r2SCAN gives orthorhombic calcium bismuth oxide (CaBi₂O₄) (space group Fdd2) a me* along b of 0.46 m₀, an electron effective mass me* along the c direction of 0.65 m₀ and a me* along a of 0.67 m₀.

r2SCAN predicts that orthorhombic As1 Cu1 S4 Sn1 (space group Imma) has a me* along a of 0.27 m₀, an electron effective mass me* along the c direction of 0.40 m₀ and a me* along b of 0.49 m₀.

r2SCAN gives orthorhombic barium tantalum oxide (Ba₂TaO₅) (space group Pnma) a me* along b of 2.7 m₀, an electron effective mass me* along the c direction of 7.0 m₀ and a me* along a of 12 m₀.

r2SCAN+rVV10 gives orthorhombic calcium tin sulfide (Ca₂Sn₂S₅) (space group Cmc2₁) a me* along a of 0.22 m₀, an electron effective mass me* along the c direction of 0.79 m₀ and a me* along b of 12 m₀.

r2SCAN predicts that tetragonal AgCNH₂S₂ (space group I4̄2d) has an electron mass m* in the basal (ab) plane of 0.84 m₀ and an electron effective mass me* along the c direction of 0.70 m₀.

r2SCAN+rVV10 gives monoclinic lithium chloride (LiCl₃) (space group P2₁/m) a me* at 27° from the (100) plane normal of 2.3 m₀ and a me* along b of 2.7 m₀.

r2SCAN+rVV10 gives monoclinic barium aluminum selenide (Ba₃Al₂Se₆) (space group C2/c) a me* along b of 0.88 m₀, an electron effective mass me* along the c direction of 0.94 m₀ and an effective electron mass along a* of 2.6 m₀.

r2SCAN gives LiAuC2 (space group P-6m2) an electron mass m* in the basal (ab) plane of 0.31 m₀ and an electron effective mass me* along the c direction of 0.17 m₀.

r2SCAN+rVV10 gives orthorhombic sodium yttrium chloride (Na₂YCl₅) (space group Cmcm) a me* along a of 0.89 m₀ and a me* along b of 5.3 m₀.

r2SCAN+rVV10 gives monoclinic cesium copper rhodium chloride (CsCuRhCl₆) (space group C2) a me* at 7° from [101] of 11 m₀ and a me* along b of 15 m₀.

r2SCAN+rVV10 gives triclinic C₁₂H₁₄Cl₂N₂Pd (space group P1̄) a me* at 6° from [011̄] of 12 m₀ and a me* at 26° from [11̄1̄] of 50 m₀.

r2SCAN gives orthorhombic Ag2 Be1 O4 Si1 (space group Pca2₁) a me* along a of 0.43 m₀, a me* along b of 0.47 m₀ and an electron effective mass me* along the c direction of 0.49 m₀.

r2SCAN+rVV10 predicts that Rb2KNpSe4 (space group P2/m) has a me* along b of 1.6 m₀ and an effective mass of electrons in the [101̄] direction of 3.2 m₀.

r2SCAN predicts that rhombohedral H4 S1 Sm2 (space group R3̄m) has an electron mass m* in the basal (ab) plane of 0.57 m₀ and an electron effective mass me* along the c direction of 0.43 m₀.

r2SCAN gives monoclinic Ag1 O8 P2 Sr2 (space group C2/m) a me* along b of 1.7 m₀ and an effective electron mass at 3° to the a direction of 4.4 m₀.

r2SCAN+rVV10 predicts that monoclinic calcium neptunium chloride (CaNp₂Cl₈) (space group C2/m) has a me* along b of 15 m₀.

r2SCAN predicts that monoclinic B2 Li3 O6 Sc1 (space group P2₁/c) has an effective mass of electrons at an angle of 3° to the crystallographic c axis of 1.6 m₀, a me* along b of 2.5 m₀ and a me* at 3° from the (100) plane normal of 4.7 m₀.

r2SCAN gives hexagonal Cu1 Er3 Ge1 S7 (space group P6₃) an electron mass m* in the basal (ab) plane of 0.96 m₀ and an electron effective mass me* along the c direction of 0.41 m₀.

r2SCAN predicts that wurtz-stannite Li₂CdSnS₄ has a me* along a of 0.25 m₀, an electron effective mass me* along the c direction of 0.34 m₀ and a me* along b of 0.36 m₀.

r2SCAN gives trigonal magnesium titanium tungsten oxide (MgTiWO₆) (space group P3̄1c) an electron mass m* in the basal (ab) plane of 4.6 m₀ and an electron effective mass me* along the c direction of 13 m₀.

r2SCAN predicts that CsCuBrF2 (space group Cmcm) has a me* along a of 1.5 m₀ and an electron effective mass me* along the c direction of 4.2 m₀.

r2SCAN+rVV10 gives triclinic lithium calcium hafnium chloride (Li₂CaHfCl₈) (space group P1̄) an electron effective mass me* along the c direction of 0.96 m₀, an electron effective mass m* along a direction tilted 15° from the reciprocal axis b* of 2.9 m₀ and a me* at 3° from the (100) plane normal of 45 m₀.

r2SCAN+U+rVV10 predicts that orthorhombic C₃H₇NNiO₇ (space group P2₁2₁2₁) has a me* along b of 6.0 m₀, an electron effective mass me* along the c direction of 12 m₀ and a me* along a of 38 m₀.

r2SCAN gives orthorhombic Ag2 Bi1 Sb1 Se4 (space group Imma) a me* along a of 0.24 m₀, a me* along b of 0.24 m₀ and an electron effective mass me* along the c direction of 0.25 m₀.